Calculated properties

At the LAK on r2SCAN geometries level, an O atom (bonded to 2 In and 1 Zn; 3.01 Å from the defect) at an O vacancy holding one H (charge -1; as H on metal; the missing O was bonded to 2 In and 1 Ga; nearest metals Ga at 1.6 Å, In at 2.1 Å, In at 2.7 Å, Ga at 3.5 Å and Ga at 3.6 Å) in InGaZnO4 quenched into the amorphous state at 270 K ps⁻¹ (remark: such values missed their lab check; a learned potential made the glass; it may ionize in a larger cell; metals trap two of the electrons, and in HSE06 such forms are almost never as stable as charge +1) shows a ¹⁷O quadrupole coupling constant (C_Q) of 5.17 MHz. At the LAK on r2SCAN geometries level, an O atom (bonded to 1 In and 3 Zn; 4.00 Å from the defect) at interstitial H (charge -1; as a hydroxyl; nearest metals Zn at 2.3 Å, Zn at 2.6 Å, Zn at 2.6 Å, Zn at 2.6 Å and Zn at 2.7 Å) in amorphous In-Zn oxide (In:Zn = 1:2) (remark: such values missed their lab check; a learned potential made the glass; it may ionize in a larger cell; metals trap two of the electrons, and in HSE06 such forms are almost never as stable as charge +1) shows a ¹⁷O quadrupole coupling constant (C_Q) of -1.41 MHz. According to r2SCAN, an O atom (bonded to 4 In at 2.12 to 2.25 Å) in amorphous multicomponent oxide with In, Ga and Zn cations in a mole ratio of 2:1:2 (melt-quench model no. 1, without defects) (remark: such values missed their lab check; a learned potential made the glass) has a ¹⁷O quadrupole coupling constant (C_Q) of 1.22 MHz and an EFG asymmetry parameter η of 0.81. At the HSE06 on r2SCAN geometries level, an O atom (bonded to 1 In, 1 Ga and 1 Zn at 1.82 to 2.07 Å) in amorphous multicomponent oxide with In, Ga and Zn cations in a mole ratio of 1:3:2 (melt-quench model no. 7, without defects) (remark: such values missed their lab check; a learned potential made the glass; the sign means little, as η is near 1) shows a ¹⁷O quadrupole coupling constant (C_Q) of 4.02 MHz.